Calculated properties

With r2SCAN, we obtain for trigonal Cd₃Ag₂Au₃Pd₄ [P3̄m1] (on the lattice of Pd4Au3Ag2In3) a mean distance to the closest neighbouring atom of 2.789 Å and an average distance from the Cd site to its first coordination shell of 2.969 Å.
Calculations on hexagonal MoSeTe [P6̄m2] (+3% shear strain between [11-20] and [0001]) with rVV10 yield a mean distance to the closest neighbouring atom of 2.668 Å, a smallest first-neighbour distance of molybdenum of 2.595 Å and a largest Mo–ligand distance in the first coordination shell of 2.746 Å.
Calculations on monoclinic NiTi₂HfSi₄ [Pm] (-3% biaxial strain in the (010) plane, other dimensions held) with PBEsol yield a mean distance to the closest neighbouring atom of 2.403 Å, a smallest first-neighbour distance of titanium of 2.468 Å and a largest Ti–ligand distance in the first coordination shell of 2.921 Å.
Calculations on CoNi3Al4 [Im-3m] (+1% biaxial strain in the (001) plane, other dimensions held) with PBEsol yield a mean distance to the closest neighbouring atom of 2.489 Å, a smallest first-neighbour distance of nickel of 2.489 Å and a largest Ni–ligand distance in the first coordination shell of 2.489 Å.
With PBE, we obtain for rhombohedral ZrHf₃CN₃ [R3m] (+1% uniaxial strain along [0001], other dimensions held) a mean distance to the closest neighbouring atom of 2.275 Å, a smallest first-neighbour distance of zirconium of 2.311 Å and a largest Zr–ligand distance in the first coordination shell of 2.370 Å.
Calculations on monoclinic MoW₂Nb [Pm] (+1.5% uniaxial strain along [100], other dimensions held) with r2SCAN yield a mean distance to the closest neighbouring atom of 2.761 Å, a smallest first-neighbour distance of molybdenum of 2.760 Å and a largest Mo–ligand distance in the first coordination shell of 2.805 Å.
With PBE, we obtain for orthorhombic Hf₂ZrBa₃O₉ [Cmmm] (on the lattice of Ba3ZrTi2O9) a mean distance to the closest neighbouring atom of 2.225 Å and an average nearest-neighbor distance at the 6-coordinate Hf site of 2.056 Å.
With PBE, we obtain for a 2D sheet of VW₂S₅Se a mean distance to the closest neighbouring atom of 2.401 Å, a geometric thickness (center to center of the outermost atoms) of 3.265 Å, a unit cell dimension a of 3.208 Å, a unit-cell parameter b of 16.75 Å and an average nearest-neighbor distance at the 6-coordinate V site of 2.409 Å.
Calculations on hexagonal Al₃ScC₃ [P6₃/mmc] (+1% uniaxial strain along [0001], other dimensions held) with PBEsol yield a mean distance to the closest neighbouring atom of 2.067 Å, a smallest first-neighbour distance of carbon of 1.931 Å and a largest C–ligand distance in the first coordination shell of 2.061 Å.
Calculations on GaAlAsSb [P3m1] (+5.4% shear strain between [1-100] and [0001]) with PBEsol yield a mean distance to the closest neighbouring atom of 2.517 Å, a smallest first-neighbour distance of antimony of 2.599 Å and a largest Sb–ligand distance in the first coordination shell of 2.648 Å.
Calculations on monoclinic Mo₂W₃Si₁₀ [C2/m] (+1% uniaxial strain along [001], other dimensions held) with PBEsol yield a mean distance to the closest neighbouring atom of 2.594 Å, a smallest first-neighbour distance of silicon of 2.583 Å and a largest Si–ligand distance in the first coordination shell of 2.643 Å.
With PBEsol, we obtain for WC-type NbN [P-6m2] (+2.4% biaxial strain in the (10-10) plane, other dimensions held) a mean distance to the closest neighbouring atom of 2.240 Å, a smallest first-neighbour distance of niobium of 2.240 Å and a largest Nb–ligand distance in the first coordination shell of 2.259 Å.
Calculations on rhombohedral SiC₃ [R3m] (+1.5% biaxial strain in the (0001) plane, other dimensions held) with PBEsol yield a mean distance to the closest neighbouring atom of 1.653 Å, a smallest first-neighbour distance of silicon of 1.806 Å and a largest Si–ligand distance in the first coordination shell of 1.894 Å.
With PBEsol, we obtain for a 2D sheet of WTiS₂Se₂ a mean distance to the closest neighbouring atom of 2.437 Å, a geometric thickness (center to center of the outermost atoms) of 3.231 Å, a unit cell dimension a of 3.258 Å, a unit-cell parameter b of 5.727 Å and an average nearest-neighbor distance at the 6-coordinate W site of 2.466 Å.
Calculations on cubic Li₃Sb [Fm3̄m] (on the lattice of Li3Bi) with PBE yield a mean distance to the closest neighbouring atom of 2.908 Å and an average nearest-neighbor distance at the 8-coordinate Sb site of 2.908 Å.
Calculations on tetragonal LiAsZr₂O₆ [P4/mmm] (on the lattice of LiSbZr2O6) with PBE yield a mean distance to the closest neighbouring atom of 2.217 Å and an average nearest-neighbor distance at the 12-coordinate As site of 2.770 Å.